Q: What does HSE06 + Boltzmann transport with a constant relaxation time give for BaSb2 in P21/m, no. 11 (r²SCAN meta-GGA geometry, axes labelled c, a, b from longest to shortest) (remark: the same calculation in r2SCAN missed its lab check on Hall coefficients for a constant mean free path; without dispersion, so weakly bound layers or chains may lie too far apart; its Fermi surface is small, so slight doping could change this greatly; this method found a gap on its coarse mesh, which may be false)?
A: The directionally averaged low-field Hall coefficient R0 at T = 295 K is -1690 ×10⁻¹⁰ m³/C.

Q: What does r2SCAN-D4/SMD//B3LYP-D4 give for H2F3⁻-mediated Si–O bond scission in the SiO2 model cluster SiF3-OSiH3 in water (with 3 extra explicit water molecules and 1 M etchant, via an associative route) (remark: this method missed its lab check; the change with temperature is unreliable)?
A: The log10 k (Eyring, per bond, k in s⁻¹, 80 °C, 1 M etchant) is 8.3.